{"formula": "α-cristobalite SiO2(101) with 4.9 single silanols per nm²", "case": "band of the Sn-O stretch of OH bonded to Sn (one mode per cell) at the reacting site after the step Sn-O-H* + HfCl4 → Sn-O-HfCl3* + HCl (earlier: SnCl4 binds at O-H and loses Cl as HCl, then H2O replaces the grafted group's Cl with OH, releasing HCl (three times)), 1.6 nm² cell", "xc": "DFT-PBEsol", "remark": "such values missed their lab check in r2SCAN+rVV10; the product may have lower forms", "band position (harmonic approximation) [cm⁻¹]": 581}
{"formula": "amorphous 1:1:2 indium-gallium-zinc oxide", "case": "In atom (bonded to 5 O at 2.07 to 2.33 Å), quenched sample no. 7, free of defects", "xc": "LAK on r2SCAN geometries", "remark": "such values missed their lab check, which had only other elements; a learned potential made the glass", "¹¹⁵In nuclear quadrupole coupling constant (C_Q) [MHz]": 145}
{"formula": "vitreous Hf2Si2O5N2", "case": "reaction Si-O + HCl → Si-Cl + H-O of one molecule with one Si-O bond, at one 1.6 Å bond picked for a low transition state and for a low product, with the attacked Si bonded to 3 O and 1 N, and the leaving O to 1 Si and 1 Hf at an angle of 137° to the bond", "xc": "transition-state theory on r2SCAN+rVV10", "remark": "not checked against measurements; a learned potential made the glass; includes the molecule's move from another atom, where it may react more easily; the attacked bond doesn't fully break; a higher saddle may lie on the way; no tunnelling or back reaction", "pre-exponential factor including the ZPE term at 25 °C (log10 of the value in s⁻¹)": 13.0, "pre-exponential factor including the ZPE term at 400 °C (log10 of the value in s⁻¹)": 12.5, "pre-exponential factor including the ZPE term at 900 °C (log10 of the value in s⁻¹)": 12.3}
{"formula": "β-Ga2O3(010) carrying OH groups at 5.8 per nm² terminal and 5.8 per nm² bridging", "case": "reaction O-H* + SiCl4 → O-SiCl3* + HCl (first ligand exchange), 1.37 nm² surface cell", "xc": "transition-state theory on HSE06-D3(BJ)//r2SCAN+rVV10", "remark": "r2SCAN+rVV10 missed its lab check on barriers; a higher saddle may lie on the way", "log_10 r for barrier crossing from the gas phase (r in s⁻¹ per unoccupied site, p = 1 Torr, T = 200 °C)": 3.7, "log_10 r for barrier crossing from the gas phase (r in s⁻¹ per unoccupied site, p = 1 Torr, T = 300 °C)": 3.3, "log_10 r for barrier crossing from the gas phase (r in s⁻¹ per unoccupied site, p = 1 Torr, T = 400 °C)": 2.9}
{"formula": "cubic SrTiO3 (Pm-3m) with Cl on 1.23% of the O sites (6.2×10²⁰ cm⁻³)", "case": "periodic array of neutral dopants, at the undoped r2SCAN lattice, no spin-orbit coupling", "xc": "TASK on r2SCAN geometries", "remark": "the same calculation in HSE06 missed its lab check; forms that distort the whole host were lower", "calculated doped-minus-undoped band gap difference using the host-like band edges [eV]": 0.067}
{"formula": "bixbyite In2O3", "sg": "Ia-3", "case": "Mo on In's site next to a vacancy of In, charge +1, spin 1/2, on the In site with 6 O at a mean 2.18 Å and the In site with 6 O at a mean 2.19 Å, about C1 symmetry, nucleus: In with 6 O at 2.11 to 2.27 Å, 2.22 Å from the atom with the most spin", "xc": "r2SCAN on HSE06 geometries", "remark": "this charge is never the stable one; the sign means little, as η is near 1", "e²Qq/h of ¹¹⁵In [MHz]": 167}
{"formula": "α-Al2O3", "sg": "R-3c", "case": "interstitial Rh, charge +1, spin 1, about S6 symmetry, nucleus: Al with 6 O at 1.83 to 1.98 Å, 3.7 Å from the atom with the most spin, mean of 6 alike", "xc": "DD-PBE0 on HSE06 geometries", "²⁷Al nuclear quadrupole coupling constant (NQCC) [MHz]": -3.79, "net spin within the atom's Voronoi cell [electrons]": 0.003}
{"formula": "rock-salt MgO", "case": "Cu substitutional on Mg, charge +1, spin 1, about Oh symmetry, nucleus: Cu with 6 O at 2.03 Å, part of the defect and with the most spin", "xc": "r2SCAN on HSE06 geometries", "remark": "not checked against measurements", "⁶³Cu quadrupole coupling constant C_Q [MHz]": 0.00}